H* on Si-terminated NiSi₂(111) with CH₂CHCH₂* preadsorbed at a coverage of 5.2 nm⁻², 1.15 nm² of surface per periodic cell
functional: rev-vdW-DF2
remark: the surface itself rearranges; the layer has a lower arrangement that the search missed; the search may have missed a lower arrangement of the layer
d(H_ads–Si_surf), shortest: 1.52 Å

H adatom on O-precovered, Si-terminated Mo₃Si(110) (17.0 O/nm²), 1.35 nm² of surface per periodic cell
functional: rev-vdW-DF2
remark: the surface itself rearranges; the layer rearranges into a lower form than its reference; the layer has a lower arrangement that the search missed; the search may have missed a lower arrangement of the layer; may include a further rebuilding of the surface
d(H_ads–Si_surf), shortest: 1.47 Å